DFT results

Calculations on GaSb (on the lattice of InSb) with PET-MAD-S 1.6 (machine-learned potential) yield a modulus of rigidity (Hill average) of 25.29 GPa, an aggregate Young's modulus Y (VRH) of 56.23 GPa, an elastic modulus C11 of 51.14 GPa, an elastic modulus C12 of 10.63 GPa, an elastic modulus C44 of 29.34 GPa and a Poisson's ratio (Hill) of 0.112. Experimentally, unstrained GaSb (zincblende, F-43m) has a shear modulus of 35.4 GPa (isotropic polycrystal average), a Young's modulus of 88 GPa (isotropic polycrystal average) and a Poisson's ratio of 0.31.
Calculations on TiSiC2 (space group P63mc) with PBE0 yield a calculated VBM–CBM gap of 2.73 eV.
With PBEsol, we obtain for GaSc₅N₆ (space group #12) (remark: doubtful: the gap is so narrow that the bands may be inverted) an electron effective mass m* of 0.25 m₀.
With PBEsol, we obtain for NbCuO₃ (space group #161) a calculated density of 6.208 g/cm3, a mean NN distance of 1.950 angstrom, a cell parameter a of 5.154 angstrom, a lattice constant c of 14.27 angstrom and an average Cu-site bond length (6 nearest neighbors) of 2.414 angstrom.